gas-phase dissociative ionization e⁻ + ZnMe2 → ZnMe + CH3⁺ + 2 e⁻ by ωB97M-V//ωB97X-D3(BJ) (remark: not checked against measurements) => thermochemical threshold E$_{th}$(0 K) 12.92 eV
gas-phase dissociative electron attachment e⁻ + HfF2(NMe2)2 → HfF(NMe2)2⁻ + F by r2SCAN-D4//ωB97X-D3(BJ) (remark: not checked against measurements) => thermochemical threshold E$_{th}$(0 K) 6.67 eV
the gas-phase dissociative electron attachment e⁻ + WH2Cl → WHCl⁻ + H by ωB97M-V//ωB97X-D3(BJ) (remark: not checked against measurements) => thermochemical threshold E$_{th}$(0 K) 1.62 eV
gas-phase ion-pair formation e⁻ + MgH(OMe) → MgH⁺ + OCH3⁻ + e⁻ by ωB97M-V//ωB97X-D3(BJ) (remark: not checked against measurements) => thermochemical threshold E$_{th}$(0 K) 9.55 eV
the gas-phase dissociative ionization e⁻ + AlH2(vinyl) → AlH(vinyl)⁺ + H + 2 e⁻ by CCSD(T)//ωB97X-D3(BJ) (remark: not checked against measurements) => thermochemical threshold E$_{th}$(0 K) 10.29 eV
gas-phase dissociative electron attachment e⁻ + α-terpinene → C7H9⁻ (SMILES CC1=CC=[C]CC1) + iPr, parent molecule: 1-isopropyl-4-methyl-1,3-cyclohexadiene by CCSD(T)//ωB97X-D3(BJ) (remark: not checked against measurements) => thermochemical threshold E$_{th}$(0 K) 3.34 eV
gas-phase dissociative electron attachment e⁻ + ZrCp(NH2)2 → ZrCp(NH2)⁻ + NH2 by B2GP-PLYP-D3(BJ)//ωB97X-D3(BJ) (remark: not checked against measurements; a ground state's spin is unsure; spin-contaminated) => thermochemical threshold E$_{th}$(0 K) 4.14 eV
gas-phase ion-pair formation e⁻ + WOCl4(NCMe) → WOCl3(NCMe)⁺ + Cl⁻ + e⁻, NCMe: acetonitrile by r2SCAN-D4//ωB97X-D3(BJ) (remark: not checked against measurements) => thermochemical threshold E$_{th}$(0 K) 6.44 eV
gas-phase DEA reaction GaBr$_2$ + e⁻ → GaBr⁻ + Br by ωB97M-V//ωB97X-D3(BJ) (remark: not checked against measurements) => thermochemical threshold E$_{th}$(0 K) 1.14 eV
gas-phase dissociative electron attachment e⁻ + SiF3(NEtMe) → SiF2(NEtMe) + F⁻ by r2SCAN-D4//ωB97X-D3(BJ) (remark: not checked against measurements) => thermochemical threshold E$_{th}$(0 K) 3.51 eV
gas-phase dissociative ionization e⁻ + GaH2(OiPr) → GaH2 + OiPr⁺ (rearranged) + 2 e⁻ by CCSD(T)//ωB97X-D3(BJ) (remark: not checked against measurements) => thermochemical threshold E$_{th}$(0 K) 9.89 eV
gas-phase DEA reaction SiHF$_3$ + e⁻ → SiF$_3$⁻ + H by B2GP-PLYP-D3(BJ)//ωB97X-D3(BJ) (remark: not checked against measurements) => thermochemical threshold E$_{th}$(0 K) 1.87 eV
gas-phase dissociative ionization e⁻ + SnMeEt → SnMe⁺ + C2H5 + 2 e⁻ by ωB97M-V//ωB97X-D3(BJ) (remark: not checked against measurements) => thermochemical threshold E$_{th}$(0 K) 8.88 eV
the gas-phase dissociative electron attachment e⁻ + BMe2(OH) → BMe2 + OH⁻ by r2SCAN-D4//ωB97X-D3(BJ) (remark: not checked against measurements) => thermochemical threshold E$_{th}$(0 K) 4.50 eV
electron-impact cracking of FeCl(CO)$_2$ gas to Fe(CO)$_2$⁺ + Cl + 2e⁻ by PBE0-D3(BJ)//ωB97X-D3(BJ) (remark: not checked against measurements; a ground state's spin is unsure) => thermochemical threshold E$_{th}$(0 K) 10.64 eV
O⁻ formation from gaseous POBr by electron-induced ion-pair dissociation, leaving PBr⁺ by PBE0-D3(BJ)//ωB97X-D3(BJ) (remark: not checked against measurements) => thermochemical threshold E$_{th}$(0 K) 13.89 eV
the gas-phase ion-pair formation e⁻ + MgCpBr → MgBr⁺ + Cp⁻ + e⁻ by B2GP-PLYP-D3(BJ)//ωB97X-D3(BJ) (remark: not checked against measurements) => thermochemical threshold E$_{th}$(0 K) 9.39 eV
the gas-phase dissociative ionization e⁻ + WF5(OiPr) → WF4(OiPr)⁺ + F + 2 e⁻ by r2SCAN-D4//ωB97X-D3(BJ) (remark: not checked against measurements) => thermochemical threshold E$_{th}$(0 K) 12.58 eV
fragmentation of an isolated V(NH$_2$)$_3$ molecule into V(NH$_2$)$_2$⁻ and NH$_2$ upon electron attachment by CCSD(T)//ωB97X-D3(BJ) (remark: not checked against measurements; a ground state's spin is unsure) => thermochemical threshold E$_{th}$(0 K) 3.27 eV
the gas-phase dissociative electron attachment e⁻ + SiClBrI → SiBrI + Cl⁻ by ωB97M-V//ωB97X-D3(BJ) (remark: not checked against measurements) => thermochemical threshold E$_{th}$(0 K) -0.77 eV
the gas-phase dissociative ionization e⁻ + InOF → InO⁺ (as loosely held pieces) + F + 2 e⁻ by ωB97M-V//ωB97X-D3(BJ) (remark: not checked against measurements) => thermochemical threshold E$_{th}$(0 K) 12.79 eV
gas-phase dissociative electron attachment e⁻ + SiH3(vinyl) → SiH2(vinyl)⁻ + H by B2GP-PLYP-D3(BJ)//ωB97X-D3(BJ) (remark: not checked against measurements) => thermochemical threshold E$_{th}$(0 K) 2.54 eV
XeF$_2$ + F⁺ + 2e⁻ channel in the electron ionization of gas-phase XeF$_3$ by PBE0-D3(BJ)//ωB97X-D3(BJ) (remark: not checked against measurements) => thermochemical threshold E$_{th}$(0 K) 17.72 eV
gas-phase ion-pair formation e⁻ + TaCl2(OEt) → TaCl2⁻ + OEt⁺ (rearranged) + e⁻ by B2GP-PLYP-D3(BJ)//ωB97X-D3(BJ) (remark: not checked against measurements; a ground state's spin is unsure) => thermochemical threshold E$_{th}$(0 K) 9.94 eV